Simulation summary

We ran DFT-PBEsol on an Al-on-Si substitution (Al_Si) (site 3 of 4) in Co1 Ni3 Si4 [Pm] (substituted fraction x = 1/16) and found that its ΔE_sub is 0.28 eV.

We ran GFN1-xTB (tight binding) on Ge4 Pb1 Si2 Sn1 [I-4] and found that its ΘD (elastic) is 264.5 K.

When ordered Hf₀.₇₅Zr₀.₂₅Al₃ [Amm2] is calculated with DFT-r2SCAN, the mass per unit volume is 5.831 g/cm^3, the mean nearest-neighbour distance is 2.811 Å, the unit-cell parameter a is 5.630 Å, the unit-cell edge length b is 5.629 Å, the unit-cell parameter c is 17.09 Å and the average distance from Zr to its 12 nearest neighbors is 2.892 Å.

We ran DFT-PBEsol on Ge2 La1 Mn2 [I4/mmm] and found that its net spin moment is 0.83 Bohr magnetons per atom. Measurements on Ge2 La1 Mn2 (I4/mmm) find a saturation moment per atom of 0.6 μB (ThCr2Si2 type, powder, 4.2 K, at 20 kOe, Faraday method).